cobalt silicide (Co2Si) (space group Pnma) / r2SCAN / 1D u_rms(Co) at 298 K 0.062 Å / 1D u_rms(Si) at 298 K 0.069 Å
cesium manganese bromide (CsMnBr3) (space group P6_3/mmc) / r2SCAN+U+rVV10 / 1D u_rms(Cs) at 298 K 0.177 Å / 1D u_rms(Mn) at 298 K 0.141 Å / 1D u_rms(Br) at 298 K 0.149 Å